DFT results

Calculations on rutile TiO2 with 1 Ca_Ti and 1 V_O per 12-f.u. cell (most favorable arrangement found, P1 symmetry, no external stress) with GGA-PBEsol (remark: not checked against measurements; the rutile cell is partly reconstructed; the rutile cell can't hold a distortion that may lower it) yield a lowest zone-center optical phonon (35-atom cell, no LO-TO splitting) of 39 cm-1 and a highest zone-center optical phonon (35-atom cell, no LO-TO splitting) of 881 cm-1.

With r2SCAN+rVV10, we obtain for the reaction [C2H3O2]* + Ru(dmpd)2 → dmpd* + [C2H3O2]Ru(dmpd) (Ru(dmpd)2 = bis(2,4-dimethylpentadienyl)ruthenium) at a full inhibitor layer of acetic acid (bound by AcOH + OH* → C2H3O2* + H2O; 3.4 per nm²), less one molecule per cell, on a-SiO2 (4.1 OH/nm²) (1.45 nm² supercell) (remark: not checked against measurements; one patch of a glass that a learned potential made; the slab has a lower form) a reaction energy (from the separated reactants to the separated products) of 1.66 eV.

Calculations on a vacuum-separated HfO2 (001) slab containing 6 cation layers and constructed from the monoclinic structure (space group P21/c) (peroxide-type oxygen adsorption on both sides, 1 O per side per 26 Å² cell) with r2SCAN+rVV10 (remark: not checked against measurements) yield a mean bond length of O bound to 2 cations (at the surface) of 1.96 Å, a mean Bader charge of O bound to 2 cations (at the surface) of -1.20 e, a mean bond length of O bound to 3 cations (at the surface) of 2.08 Å, a mean Bader charge of O bound to 3 cations (at the surface) of -1.29 e, a mean bond length of O bound to 4 cations (at the surface) of 2.21 Å and a mean Bader charge of O bound to 4 cations (at the surface) of -1.36 e.

Calculations on an O atom (bonded to 1 Ga and 2 Zn at 1.83 to 2.05 Å) in InGaZnO4 with an amorphous structure (pristine, quenched model 6) with HSE06 on r2SCAN geometries (remark: such values missed their lab check; a learned potential made the glass) yield a quadrupole coupling C_Q of ¹⁷O of 4.04 MHz.

Calculations on the product complex of the gas-phase ligand exchange MoCp2Cl2 + AlH3 → MoHCp2Cl + AlH2Cl (singlet) with ωB97X-D3(BJ) yield an entropy at 298 K and 1 bar relative to the separated reactants of -162.2 J/(mol K), a Cl-Al distance (additional bond between the two reactants) of 2.31 Å, a Cl-Al Mayer bond order (additional bond between the two reactants) of 0.59 and a total Hirshfeld charge on the first reactant's atoms of 0.16 e.

Calculations on the reaction 1/2 N2(g) → N(surface) on clean Mo(110) surface after uptake of 7.2 N atoms/nm² (0.84 nm² surface cell) with RPBE//r2SCAN+rVV10 (remark: r2SCAN+rVV10 missed its lab check) yield a mean reaction energy (from zero up to this coverage) of -1.32 eV and a mean reaction energy (from 4.8 per nm² up to this coverage) of -1.10 eV.

With DD-PBE0 on HSE06 geometries, we obtain for the Cu_Si defect in silicon-I (charge +1, spin 1, about C3v symmetry, nucleus: Si with 4 Si at 2.36 Å, 7.7 Å from the atom with the most spin, mean of 6 alike) (remark: the ground state is unsure; the isotropic part lacks core polarization) an isotropic ²⁹Si hyperfine coupling a of -1.82 MHz and an axial ²⁹Si hyperfine coupling b (A∥ = a + 2b) of -1.01 MHz.

Calculations on the reaction RuO4* → RuO3* + O* on Ru(0001) precovered with 7.9 H per nm² (1.02 nm² cell) with optB88-vdW//rev-vdW-DF2 (remark: the same calculation in rev-vdW-DF2 missed its lab check on clean surfaces' barriers; no saddle, as the path falls straight to the products; the top lies below the separated reactants or products) yield an energy of the proposed path's top relative to the gas-phase reactant of -4.41 eV.

With r²SCAN, we obtain for the Cd_Si defect in beta-silicon nitride (energetically preferred configuration in each charge state) (remark: not checked against measurements) a relaxation volume (charge -2, Fermi level at the valence band top) of 16.2 Å³, a relaxation volume (charge -2, Fermi level at the conduction band bottom) of 11.6 Å³, a slope of the formation energy with tensile biaxial strain in the (001) plane (charge -2, Fermi level at the valence band top) of -367 meV/%, a slope of the formation energy with tensile strain under uniaxial stress along [100] (charge -2, Fermi level at the valence band top, minimum over orientations) of -154 meV/% and a slope of the formation energy with tensile strain under uniaxial stress along [100] (charge -2, Fermi level at the valence band top, maximum over orientations) of -46 meV/%.

With PBE0-D3(BJ), we obtain for the gas-phase reaction ZnMe2 + NH3 → ZnMe(NH2) + CH4 a magnitude of the transition state's imaginary frequency of 1523 cm-1, a N-H distance in the transition state (breaking bond) of 1.310 Å, a Zn-C distance in the transition state (breaking bond) of 2.262 Å, a C-H distance in the transition state (forming bond) of 1.443 Å and a Zn-N distance in the transition state (forming bond) of 1.993 Å.

Calculations on a free-standing (011) slab of polar orthorhombic (Pca21) Hf0.5Zr0.5O2 with 8 cation layers (polar axis c, Hf and Zr in alternate planes, in-plane lattice relaxed, with areas as cut, with 1 × (OH⁻ added on the positive face and H⁺ added on the negative face) per 37 Å² cell) with r2SCAN+rVV10 (remark: not checked against measurements) yield an effective coordination number in cation layer 1 (counted from the polarization's positive face) of 5.6, an effective coordination number in cation layer 2 (counted from the polarization's positive face) of 6.5, an effective coordination number in cation layer 3 (counted from the polarization's positive face) of 6.8, an effective coordination number in cation layer 4 (counted from the polarization's positive face) of 6.7, an effective coordination number in cation layer 5 (counted from the polarization's positive face) of 6.7 and an effective coordination number in cation layer 6 (counted from the polarization's positive face) of 6.7.

With DD-PBE0 on HSE06 geometries, we obtain for the V_Ti defect in rutile titanium dioxide (charge -3, spin 1/2, about C1 symmetry, nucleus: O with 3 Ti at 1.94 to 2.00 Å, 2.45 Å from the atom with the most spin) (remark: this charge is never the stable one) an isotropic ¹⁷O hyperfine coupling a of -21.0 MHz, an axial ¹⁷O hyperfine coupling b (A∥ = a + 2b) of -22.1 MHz, a quadrupole coupling eQVzz/h of ¹⁷O of 1.60 MHz and a net spin on the atom (in its Voronoi cell) of 0.133 electrons.

With PBE0-D3(BJ)//ωB97X-D3(BJ), we obtain for the gas-phase dissociative electron attachment e⁻ + MnO(OH)2 → Mn(OH)2⁻ + O (remark: not checked against measurements) a thermochemical threshold energy at 0 K of 2.32 eV.

Calculations on chromium substituting for aluminum at the 180-degree domain wall on (11-20) in wurtzite AlN (armchair polarity-inversion boundary, defect charge 0, one per 107 Å² of interface, migration without kinks or bulging) with r2SCAN+rVV10 (remark: not checked against measurements) yield a barrier for the wall to step through the defect (easier direction) of 1.845 eV, a barrier for the wall to step through the defect (harder direction) of 1.845 eV, a highest overall climb for the wall to pass the defect (easier direction) of 2.271 eV, a highest overall climb for the wall to pass the defect (harder direction) of 2.302 eV and a barrier for the same area of wall without the defect of 2.042 eV.

Calculations on the reaction O-[C4H12NSi]* + MoF6 → O-MoF5* + [C4H12NSi]F at a full inhibitor layer of bis(dimethylamino)dimethylsilane (bound by SiMe2(NMe2)2 + H* → SiC4H12N* + C2H7N; 1.8 per nm²) on a-Al2O3 (7.2 OH/nm²) (1.11 nm² supercell, gas pressure 10 Pa) with transition-state theory on optB88-vdW//r2SCAN+rVV10 (remark: not checked against measurements; an unconfirmed saddle; one patch of a glass that a learned potential made; the slab has a lower form; with estimated vibrations) yield a log10 of the net rate per site in s⁻¹, ignoring competing reactions (250 °C) of -0.5, a log10 of the net rate per site in s⁻¹, ignoring competing reactions (400 °C) of -0.6 and a log10 of the net rate per site in s⁻¹, ignoring competing reactions (550 °C) of -0.5.

With rev-vdW-DF2, we obtain for hafnium atom replacing molybdenum next to a missing selenium atom in a free-standing 2H-MoSe2 monolayer a most stable charge with Fermi level in mid gap of -1 e.